First-principles data

formula & case & theory & remark & shortest bond length N-Al [Å] & longest bond length N-Al [Å] & bond length N-C (to the adsorbate) [Å] \\
\hline
pristine AlN (10$\bar{1}$0) facet & surface N atom (bonded to 3 Al, and to C of the adsorbate; 0.1 Å above the adsorbate-free surface's top heavy atom; one of 2 alike) beside reacted dicobalt hexacarbonyl tert-butylacetylene (rearranged), 0.59 nm⁻² coverage & r2SCAN+rVV10 & other products may be lower & 1.96 & 1.99 & 1.39 \\